Calculated properties

We ran r2SCAN meta-GGA on TiPd$_{4}$Al (space group C2/m) and found that its optical reflectivity R at 450 nm is 56 %, its optical reflectivity R at 550 nm is 51 %, its optical reflectivity R at 633 nm is 53 % and its optical reflectivity R at 650 nm is 53 %.